{"formula": "niobium nitride", "sg": "P-6m2, no. 187", "case": "Al impurity, chemical potentials bounded by the elemental phases or spontaneous vacancy formation, competing compounds not considered", "xc": "RPBE on r2SCAN geometries", "remark": "the same calculation in r2SCAN missed its lab check; this route is in doubt", "equilibrium activation energy of diffusion by N vacancies, from its most stable site (Nb-rich) [eV]": 7.94, "equilibrium activation energy of diffusion by N vacancies, from its most stable site (N-rich) [eV]": 13.67}
{"formula": "vanadium nitride", "sg": "P-6m2, no. 187", "case": "Co impurity, chemical potentials bounded by the elemental phases or spontaneous vacancy formation, competing compounds not considered", "xc": "PBEsol on r2SCAN geometries", "remark": "the same calculation in r2SCAN missed its lab check; this route is in doubt", "equilibrium activation energy of diffusion by N vacancies, from its most stable site (V-rich) [eV]": 4.90, "equilibrium activation energy of diffusion by N vacancies, from its most stable site (N-rich) [eV]": 13.17}